First-principles data

We ran ωB97M-V//ωB97X-D3(BJ) on gaseous AlCl3(CO) (name: carbonyltrichloroaluminium) (remark: not checked against measurements) and found that its vertical ionization potential is 11.44 eV, its adiabatic ionization energy is 10.84 eV, its VEA is 0.35 eV, its adiabatic electron affinity is 1.57 eV and its anion vertical electron detachment energy (VEDE) is 2.75 eV. We ran r2SCAN-D4//ωB97X-D3(BJ) on gaseous RhMe(CO)2 (name: dicarbonyl(methyl)rhodium) (remark: not checked against measurements) and found that its vertical ionization potential is 8.48 eV, its adiabatic ionization energy is 8.08 eV, its VEA is 1.05 eV, its adiabatic electron affinity is 1.49 eV and its anion vertical electron detachment energy (VEDE) is 1.86 eV.